Calculated properties

We ran CAM-B3LYP on B2AsP (P-4m2, No. 115) and found that its calculated band gap is 4.67 eV.